harmonic transition-state theory on RPBE//rev-vdW-DF2 gives CCHCCC* dissociation into CCHCC* and C* on the Al/Ru-terminated RuAl(110) surface a base-10 logarithm of the forward reaction rate constant in s⁻¹ at 200 °C of 2.1, a base-10 logarithm of the forward reaction rate constant in s⁻¹ at 300 °C of 4.0, a base-10 logarithm of the forward reaction rate constant in s⁻¹ at 400 °C of 5.3 and a log10 k$_{b}$ (s⁻¹ per site, unit coverages) at 300 °C of -0.2.
harmonic transition-state theory on rev-vdW-DF2 gives the surface reaction CO* → C* + O* over the Al-terminated (10$\bar{1}$1) plane of Ni$_{2}$Al$_{3}$ (remark: this method missed its lab check on barriers) a base-10 logarithm of the forward reaction rate constant in s⁻¹ at 200 °C of 7.4, a base-10 logarithm of the forward reaction rate constant in s⁻¹ at 300 °C of 8.4, a base-10 logarithm of the forward reaction rate constant in s⁻¹ at 400 °C of 9.1, a log10 k$_{b}$ (s⁻¹ per site, unit coverages) at 300 °C of -12.9 and a log10 of the fraction of gas-phase collisions with the surface that lead to reaction at 300 °C of 0.0.
harmonic transition-state theory on r²SCAN+rVV10//rev-vdW-DF2 gives the reaction Ti(N(CH3)2)3(Cp)* → Ti(cyclo[CCHCHCHCH])(N(CH3)2)3* + H* on Si-terminated C54-TiSi2(111) precovered with 3.3 N(CH3)2 per nm² (periodic surface cell of 1.82 square nanometres) (remark: the same calculation in rev-vdW-DF2 missed its lab check on clean surfaces' barriers; the barrier may be far too high, as the top wasn't joined to the reactant; no saddle, as the path falls straight to the products; may be too fast, as any rise to the separated fragments isn't counted) a base-10 logarithm of the forward reaction rate constant in s⁻¹ at 200 °C of -7.9, a base-10 logarithm of the forward reaction rate constant in s⁻¹ at 300 °C of -4.4, a base-10 logarithm of the forward reaction rate constant in s⁻¹ at 400 °C of -1.9 and a log10 of the reactive sticking probability at 300 °C, assuming no blocking by the layer of -16.6.
harmonic transition-state theory on rev-vdW-DF2 predicts that the reaction chd* → cyclo[CH2CHCHCHCHCH]* + H* on Mo(110) precovered with 1.7 PhEt per nm² (1.75 nm² cell, PhEt: ethylbenzene, chd: 1,3-cyclohexadiene) (remark: this method missed its lab check on clean surfaces' barriers; the layer rearranges into a higher form than its reference, and a lower one may exist; the search may have missed a lower arrangement of the layer; may be too fast, as any rise to the separated fragments isn't counted) has a base-10 logarithm of the forward reaction rate constant in s⁻¹ at 200 °C of 11.1, a base-10 logarithm of the forward reaction rate constant in s⁻¹ at 300 °C of 11.5 and a base-10 logarithm of the forward reaction rate constant in s⁻¹ at 400 °C of 11.8.
harmonic transition-state theory on r²SCAN+rVV10//rev-vdW-DF2 predicts that breakdown of Co(CH$_{2}$CHCH$_{2}$)(CO)$_{2}$ already adsorbed on Co/Si-terminated CoSi$_{2}$(110) into Co(CO)$_{2}$* and CH$_{2}$CHCH$_{2}$* (remark: the same calculation in rev-vdW-DF2 missed its lab check on barriers; the barrier may be too low, as DFT didn't follow the whole path) has a base-10 logarithm of the forward reaction rate constant in s⁻¹ at 200 °C of 5.7, a base-10 logarithm of the forward reaction rate constant in s⁻¹ at 300 °C of 7.1, a base-10 logarithm of the forward reaction rate constant in s⁻¹ at 400 °C of 8.1 and a log10 k$_{b}$ (s⁻¹ per site, unit coverages) at 300 °C of 3.3.
harmonic transition-state theory on rev-vdW-DF2 predicts that the reaction SiH$_{2}$Cl$_{2}$* → SiHCl$_{2}$* + H* on Ni-terminated δ-Ni$_{2}$Si(100) (axes b < a < c) precovered with 2.9 PF$_{3}$ per nm² (periodic surface cell of 1.05 square nanometres) (remark: this method missed its lab check on clean surfaces' barriers; the layer rearranges into a higher form than its reference, and a lower one may exist; it may split as it lands) has a base-10 logarithm of the forward reaction rate constant in s⁻¹ at 200 °C of 12.9, a base-10 logarithm of the forward reaction rate constant in s⁻¹ at 300 °C of 13.0 and a base-10 logarithm of the forward reaction rate constant in s⁻¹ at 400 °C of 13.0.
harmonic transition-state theory on RPBE//rev-vdW-DF2 gives CH$_{2}$CH* dissociation to C$_{2}$H$_{2}$* + H* at the (100) surface of iridium a base-10 logarithm of the forward reaction rate constant in s⁻¹ at 200 °C of 10.6, a base-10 logarithm of the forward reaction rate constant in s⁻¹ at 300 °C of 11.1, a base-10 logarithm of the forward reaction rate constant in s⁻¹ at 400 °C of 11.4 and a log10 k$_{b}$ (s⁻¹ per site, unit coverages) at 300 °C of 4.3.
harmonic transition-state theory on rev-vdW-DF2 predicts that the reaction TaF5* → TaF4* + F* on Al-terminated Al3Ta(110) precovered with 2.9 C2H5 per nm² (1.4 nm² cell) (remark: this method missed its lab check on clean surfaces' barriers) has a base-10 logarithm of the forward reaction rate constant in s⁻¹ at 200 °C of 12.0, a base-10 logarithm of the forward reaction rate constant in s⁻¹ at 300 °C of 12.2, a base-10 logarithm of the forward reaction rate constant in s⁻¹ at 400 °C of 12.2, a log10 k$_{b}$ (s⁻¹ per site, unit coverages) at 300 °C of 10.4 and a log10 of the reactive sticking probability at 300 °C, assuming no blocking by the layer of 0.0.
harmonic transition-state theory on r²SCAN+rVV10//rev-vdW-DF2 gives breakdown of CCCHCHCC already adsorbed on Si/Ti-terminated Ti$_{5}$Si$_{3}$(0001) into CHCHCC* and C2* (remark: the same calculation in rev-vdW-DF2 missed its lab check on barriers; run without spin, with rev-vdW-DF2's change with spin added; the program warned about an electronic state) a base-10 logarithm of the forward reaction rate constant in s⁻¹ at 200 °C of 1.1, a base-10 logarithm of the forward reaction rate constant in s⁻¹ at 300 °C of 3.2 and a base-10 logarithm of the forward reaction rate constant in s⁻¹ at 400 °C of 4.7.
harmonic transition-state theory on RPBE//rev-vdW-DF2 gives the decomposition of SiH$_{2}$Cl$_{2}$* to SiHCl$_{2}$* + H* over silicon-terminated NiSi$_{2}$(111) with preadsorbed nickel (15.6 atoms/nm²) (periodic surface cell of 1.15 square nanometres) (remark: an adsorbed state may be short-lived; it may split as it lands) a base-10 logarithm of the forward reaction rate constant in s⁻¹ at 200 °C of 11.1, a base-10 logarithm of the forward reaction rate constant in s⁻¹ at 300 °C of 11.5 and a base-10 logarithm of the forward reaction rate constant in s⁻¹ at 400 °C of 11.8.
harmonic transition-state theory on RPBE//rev-vdW-DF2 gives the splitting of adsorbed SiH$_{3}$Cl into adsorbed SiH$_{3}$ and one chlorine adatom on the silicon-terminated (210) face of HfSi (axis lengths b < c < a) (remark: it probably has a faster way to split) a base-10 logarithm of the forward reaction rate constant in s⁻¹ at 200 °C of 12.4, a base-10 logarithm of the forward reaction rate constant in s⁻¹ at 300 °C of 12.5, a base-10 logarithm of the forward reaction rate constant in s⁻¹ at 400 °C of 12.5, a log10 k$_{b}$ (s⁻¹ per site, unit coverages) at 300 °C of 7.4 and a log10 of the fraction of gas-phase collisions with the surface that lead to reaction at 300 °C of 0.0.
harmonic transition-state theory on rev-vdW-DF2 predicts that the elementary step N(CH$_{3}$)$_{2}$* → CH$_{3}$NCH$_{2}$* + H* on the Al-terminated (001) surface of θ-phase CuAl$_{2}$ at a preadsorbed O coverage of 13.7 nm⁻² (periodic surface cell of 1.46 square nanometres) (remark: this method missed its lab check on clean surfaces' barriers; the surface itself rearranges; the layer rearranges into a lower form than its reference; the layer has a lower arrangement that the search missed; the barrier may be too high, as the path starts above the reactants' lowest state; counts from the reactant's rearranged layer; the top may be too high, as its layer is in a higher form than the reactant's; may include a further rebuilding of the surface) has a base-10 logarithm of the forward reaction rate constant in s⁻¹ at 200 °C of -7.2, a base-10 logarithm of the forward reaction rate constant in s⁻¹ at 300 °C of -3.6 and a base-10 logarithm of the forward reaction rate constant in s⁻¹ at 400 °C of -1.1.
harmonic transition-state theory on RPBE//rev-vdW-DF2 predicts that the decomposition Si(CH$_{3}$)$_{3}$(N(C(CH$_{3}$)(NCH$_{3}$))(CH$_{3}$))(a) → Me-amd(a) + Si(CH$_{3}$)$_{3}$(a) on Ni (111) (Me-amd: N,N'-dimethylacetamidinate) (remark: the reactant is unbound in this method, so this means little) has a base-10 logarithm of the forward reaction rate constant in s⁻¹ at 200 °C of 2.2, a base-10 logarithm of the forward reaction rate constant in s⁻¹ at 300 °C of 4.1 and a base-10 logarithm of the forward reaction rate constant in s⁻¹ at 400 °C of 5.5.
harmonic transition-state theory on RPBE//rev-vdW-DF2 predicts that the reaction MoH2Cp2* → MoHCp2* + H* on Si-terminated tetragonal MoSi2(112) precovered with 3.0 (Cp) per nm² (periodic surface cell of 1.65 square nanometres) (remark: the search may have missed a lower arrangement of the layer; may be too fast, as any rise to the separated fragments isn't counted; the reactant is unbound in this method, so this means little) has a base-10 logarithm of the forward reaction rate constant in s⁻¹ at 200 °C of 3.4, a base-10 logarithm of the forward reaction rate constant in s⁻¹ at 300 °C of 5.1 and a base-10 logarithm of the forward reaction rate constant in s⁻¹ at 400 °C of 6.3.
harmonic transition-state theory on optB88-vdW//rev-vdW-DF2 predicts that the reaction CCHCHCHO* → CHCHCHC* + O* on Pt(111) (remark: the same calculation in rev-vdW-DF2 missed its lab check on barriers) has a base-10 logarithm of the forward reaction rate constant in s⁻¹ at 200 °C of -3.3, a base-10 logarithm of the forward reaction rate constant in s⁻¹ at 300 °C of -0.4, a base-10 logarithm of the forward reaction rate constant in s⁻¹ at 400 °C of 1.6 and a log10 k$_{b}$ (s⁻¹ per site, unit coverages) at 300 °C of 3.6.
harmonic transition-state theory on rev-vdW-DF2 predicts that the reaction MoBr4* → MoBr3* + Br* on Si-terminated Mo3Si(110) precovered with 7.4 CH3 per nm² (1.35 nm² cell) (remark: this method missed its lab check on clean surfaces' barriers; the layer has a lower arrangement that the search missed; the barrier may be far too high, as the top wasn't joined to the reactant; no saddle, as the path falls straight to the products; may be too fast, as any rise to the separated fragments isn't counted) has a base-10 logarithm of the forward reaction rate constant in s⁻¹ at 200 °C of 2.7, a base-10 logarithm of the forward reaction rate constant in s⁻¹ at 300 °C of 3.8 and a base-10 logarithm of the forward reaction rate constant in s⁻¹ at 400 °C of 4.6.
harmonic transition-state theory on optB88-vdW//rev-vdW-DF2 predicts that the decomposition of surface-bound CH3N(C)CH2CNC to surface-bound CH3N(C)CHCNC and hydrogen adatom on Co(0001) (remark: the same calculation in rev-vdW-DF2 missed its lab check on barriers) has a base-10 logarithm of the forward reaction rate constant in s⁻¹ at 200 °C of 4.0, a base-10 logarithm of the forward reaction rate constant in s⁻¹ at 300 °C of 5.4, a base-10 logarithm of the forward reaction rate constant in s⁻¹ at 400 °C of 6.5 and a log10 k$_{b}$ (s⁻¹ per site, unit coverages) at 300 °C of 2.6.
harmonic transition-state theory on r²SCAN+rVV10//rev-vdW-DF2 gives the reaction Ni(CH3CH(CH2)NC(CH3)NCH(CH3)CH3)(iPr-amd)* → Ni(iPr-amd)* + CH3CH(CH2)NC(CH3)NCH(CH3)CH3* on Ni/Si-terminated NiSi(010) (axes b < a < c) (iPr-amd: N,N'-diisopropylacetamidinate) (remark: the same calculation in rev-vdW-DF2 missed its lab check on barriers; the surface itself rearranges; no saddle, as the path falls straight to the products) a base-10 logarithm of the forward reaction rate constant in s⁻¹ at 200 °C of 11.9, a base-10 logarithm of the forward reaction rate constant in s⁻¹ at 300 °C of 12.0 and a base-10 logarithm of the forward reaction rate constant in s⁻¹ at 400 °C of 12.0.
harmonic transition-state theory on RPBE//rev-vdW-DF2 predicts that the reaction WOF4* → WOF3* + F* on Si-terminated tetragonal WSi2(112) precovered with 14.5 Si per nm² (1.24 nm² cell) (remark: an adsorbed state may be short-lived; the search may have missed a lower arrangement of the layer; may be too fast, as any rise to the separated fragments isn't counted) has a base-10 logarithm of the forward reaction rate constant in s⁻¹ at 200 °C of 7.0, a base-10 logarithm of the forward reaction rate constant in s⁻¹ at 300 °C of 8.0 and a base-10 logarithm of the forward reaction rate constant in s⁻¹ at 400 °C of 8.6.
harmonic transition-state theory on optB88-vdW//rev-vdW-DF2 gives the reaction CoCp(CO)2* → CoCp(CO)* + CO* on Co/Si-terminated CoSi(100) precovered with 14.1 Si per nm² (periodic surface cell of 1.56 square nanometres) (remark: the same calculation in rev-vdW-DF2 missed its lab check on clean surfaces' barriers; the surface itself rearranges; only an estimate, as no saddle converged; may be too fast, as any rise to the separated fragments isn't counted) a base-10 logarithm of the forward reaction rate constant in s⁻¹ at 200 °C of 11.5, a base-10 logarithm of the forward reaction rate constant in s⁻¹ at 300 °C of 11.7, a base-10 logarithm of the forward reaction rate constant in s⁻¹ at 400 °C of 11.8 and a log10 of the fraction of gas-phase collisions with the surface that lead to reaction at 300 °C of 0.0.
harmonic transition-state theory on rev-vdW-DF2 gives the reaction Al(CH3CH(CH2)CH3)3* → Al(CH3CH(CH2)CH3)2* + CH3CH(CH2)CH3* on Al/Sc-terminated Al3Sc(111) precovered with 2.5 (Cp) per nm² (periodic surface cell of 2.03 square nanometres) (remark: this method missed its lab check on clean surfaces' barriers; the surface itself rearranges; may be too fast, as any rise to the separated fragments isn't counted) a base-10 logarithm of the forward reaction rate constant in s⁻¹ at 200 °C of 1.0, a base-10 logarithm of the forward reaction rate constant in s⁻¹ at 300 °C of 2.7 and a base-10 logarithm of the forward reaction rate constant in s⁻¹ at 400 °C of 4.0.
harmonic transition-state theory on RPBE//rev-vdW-DF2 predicts that the surface reaction CH$_{3}$OH* → CH$_{3}$O* + H* over Ru(0001) in the presence of 2.5 adsorbed acac groups per nm² (1.59 nm² cell, acac: acetylacetonate) (remark: the reactant is unbound in this method, so this means little) has a base-10 logarithm of the forward reaction rate constant in s⁻¹ at 200 °C of 3.2, a base-10 logarithm of the forward reaction rate constant in s⁻¹ at 300 °C of 5.1 and a base-10 logarithm of the forward reaction rate constant in s⁻¹ at 400 °C of 6.4.
harmonic transition-state theory on optB88-vdW//rev-vdW-DF2 gives the reaction Ni(cyclo[C(CHCH3)CHCHCHCH])(EtCp)* → Ni(EtCp)* + cyclo[C(CHCH3)CHCHCHCH]* on Al/Ni-terminated NiAl(110) (remark: the same calculation in rev-vdW-DF2 missed its lab check on barriers; an adsorbate's ring lies on the surface, and has nearly left its metal; no saddle, as the path falls straight to the products) a base-10 logarithm of the forward reaction rate constant in s⁻¹ at 200 °C of 11.6, a base-10 logarithm of the forward reaction rate constant in s⁻¹ at 300 °C of 11.9 and a base-10 logarithm of the forward reaction rate constant in s⁻¹ at 400 °C of 12.1.
harmonic transition-state theory on optB88-vdW//rev-vdW-DF2 gives I elimination from SiIOC(CH$_{3}$)(CHC(CH$_{3}$)(O))* on Sc/Si-terminated ScSi(010), lattice axes ordered c < a < b, yielding SiOC(CH$_{3}$)(CHC(CH$_{3}$)(O))* + I* (remark: the same calculation in rev-vdW-DF2 missed its lab check on barriers) a base-10 logarithm of the forward reaction rate constant in s⁻¹ at 200 °C of 11.8, a base-10 logarithm of the forward reaction rate constant in s⁻¹ at 300 °C of 11.9, a base-10 logarithm of the forward reaction rate constant in s⁻¹ at 400 °C of 11.9 and a log10 k$_{b}$ (s⁻¹ per site, unit coverages) at 300 °C of 3.8.
harmonic transition-state theory on r²SCAN+rVV10//rev-vdW-DF2 predicts that the reaction ZrCp2Cl2* + AlI3* → ZrCp2Cl* + AlClI3* on Al-terminated D023-ZrAl3(110) (remark: the same calculation in rev-vdW-DF2 missed its lab check on barriers; a lower minimum lies just before the saddle; only an estimate, as no saddle converged; further bonds break past the saddle) has a log10 k$_{fwd}$ (s⁻¹ per site, unit coverages) at 200 °C of 6.5, a log10 k$_{fwd}$ (s⁻¹ per site, unit coverages) at 300 °C of 7.7 and a log10 k$_{fwd}$ (s⁻¹ per site, unit coverages) at 400 °C of 8.6.
harmonic transition-state theory on optB88-vdW//rev-vdW-DF2 predicts that the reaction HfCp2Cl2* + H* → HfCpCl2* + CpH* on Hf/N-terminated HfN(100) (remark: the same calculation in rev-vdW-DF2 missed its lab check on barriers; a lower minimum lies just before the saddle; only an estimate, as no saddle converged) has a log10 k$_{fwd}$ (s⁻¹ per site, unit coverages) at 200 °C of 1.7, a log10 k$_{fwd}$ (s⁻¹ per site, unit coverages) at 300 °C of 3.5 and a log10 k$_{fwd}$ (s⁻¹ per site, unit coverages) at 400 °C of 4.7.
harmonic transition-state theory on RPBE//rev-vdW-DF2 predicts that the reaction Al(EtCp)I* → Al(EtCp)* + I* on Al/Ir-terminated IrAl(110) (remark: an adsorbate's ring lies on the surface, and has nearly left its metal; the barrier may be far too high, as the path may not begin at the reactant's lowest pose; no saddle, as the path falls straight to the products) has a base-10 logarithm of the forward reaction rate constant in s⁻¹ at 200 °C of 13.0, a base-10 logarithm of the forward reaction rate constant in s⁻¹ at 300 °C of 13.1 and a base-10 logarithm of the forward reaction rate constant in s⁻¹ at 400 °C of 13.1.
harmonic transition-state theory on rev-vdW-DF2 gives CH$_{3}$CH$_{2}$I* → C$_{2}$H$_{5}$* + I* on Rh(111) precovered with 5.0 I/nm² (periodic surface cell of 1.01 square nanometres) (remark: this method missed its lab check on clean surfaces' barriers) a base-10 logarithm of the forward reaction rate constant in s⁻¹ at 200 °C of 6.3, a base-10 logarithm of the forward reaction rate constant in s⁻¹ at 300 °C of 7.6, a base-10 logarithm of the forward reaction rate constant in s⁻¹ at 400 °C of 8.4 and a log10 k$_{b}$ (s⁻¹ per site, unit coverages) at 300 °C of 5.1.
harmonic transition-state theory on optB88-vdW//rev-vdW-DF2 gives the reaction Al(CH3)2Cl* → Al(CH3)2* + Cl* on Al-terminated γ-TiAl(110) precovered with 8.8 CH3 per nm² (periodic surface cell of 1.37 square nanometres) (remark: the same calculation in rev-vdW-DF2 missed its lab check on clean surfaces' barriers; the surface itself rearranges; the layer rearranges into a lower form than its reference; an adsorbed state may be short-lived; the layer has a lower arrangement that the search missed; the barrier may be too high, as the path starts above the reactants' lowest state; the saddle has no imaginary mode on a rigid slab; counts from the reactant's rearranged layer; the top may be too high, as its layer is in a higher form than the reactant's; the search may have missed a lower arrangement of the layer; may include a further rebuilding of the surface; the layer is metastable; may be too fast, as any rise to the separated fragments isn't counted) a base-10 logarithm of the forward reaction rate constant in s⁻¹ at 200 °C of -2.8, a base-10 logarithm of the forward reaction rate constant in s⁻¹ at 300 °C of 0.0 and a base-10 logarithm of the forward reaction rate constant in s⁻¹ at 400 °C of 1.9.
harmonic transition-state theory on optB88-vdW//rev-vdW-DF2 predicts that the reaction SiCl* → Cl* + Si* on Ru/Si-terminated CsCl-type RuSi(110) precovered with 6.2 P per nm² (periodic surface cell of 0.97 square nanometres) (remark: the same calculation in rev-vdW-DF2 missed its lab check on clean surfaces' barriers; the barrier may be too high, as the path starts above the reactants' lowest state; the surface itself rearranges) has a base-10 logarithm of the forward reaction rate constant in s⁻¹ at 200 °C of 7.0, a base-10 logarithm of the forward reaction rate constant in s⁻¹ at 300 °C of 8.1 and a base-10 logarithm of the forward reaction rate constant in s⁻¹ at 400 °C of 8.8.
harmonic transition-state theory on optB88-vdW//rev-vdW-DF2 predicts that the reaction Rh(PF3)* → Rh* + PF3* on Al/Rh-terminated RhAl(110) precovered with 7.9 P per nm² (1.01 nm² cell) (remark: the same calculation in rev-vdW-DF2 missed its lab check on clean surfaces' barriers; the surface itself rearranges; the layer rearranges into a lower form than its reference; the layer has a lower arrangement that the search missed; counts from the reactant's rearranged layer; the top may be too high, as its layer is in a higher form than the reactant's; the search may have missed a lower arrangement of the layer; the barrier may be too low, as DFT didn't follow the whole path) has a base-10 logarithm of the forward reaction rate constant in s⁻¹ at 200 °C of 3.8, a base-10 logarithm of the forward reaction rate constant in s⁻¹ at 300 °C of 5.5 and a base-10 logarithm of the forward reaction rate constant in s⁻¹ at 400 °C of 6.7.
harmonic transition-state theory on r²SCAN+rVV10//rev-vdW-DF2 predicts that the dissociation of adsorbed CHCHCHCHC into adsorbed CHCHCH and CHC on the Si-terminated Mo$_{5}$Si$_{3}$(110) surface (remark: the same calculation in rev-vdW-DF2 missed its lab check on barriers) has a base-10 logarithm of the forward reaction rate constant in s⁻¹ at 200 °C of -0.2, a base-10 logarithm of the forward reaction rate constant in s⁻¹ at 300 °C of 2.2, a base-10 logarithm of the forward reaction rate constant in s⁻¹ at 400 °C of 4.0 and a log10 k$_{b}$ (s⁻¹ per site, unit coverages) at 300 °C of 2.9.